DFT-PBEsol gives Sb substituting for Sn (site 1 of 5) in SnC (P3m1) (1 in 15) a calculated widest gap near the Fermi level of 0.632 eV and a calculated gap between filled and empty levels of 0.000 eV.
DFT-PBEsol gives the cubic Ge(110) surface (Ia-3) (4.9-Å-thick slab passivated with hydrogen) an ionization energy of 4.83 eV.